crystal	space group	theory	result
Ti$_{2}$Co$_{5}$GaB$_{2}$ (titanium cobalt gallium boride)	P4/mbm, No. 127	r²SCAN	volume 10.4 Å³/atom
K$_{2}$InNpBr$_{8}$ (potassium indium neptunium bromide)	P2/m, No. 10	r²SCAN+rVV10 shifted to the HSE06 gap	refractive index at long wavelengths 1.79; electronic permittivity 3.22; refractive index at 589 nm 1.86; birefringence at long wavelengths 0.084; birefringence at 589 nm 0.150; onset of direct absorption at 1 per μm 2.46 eV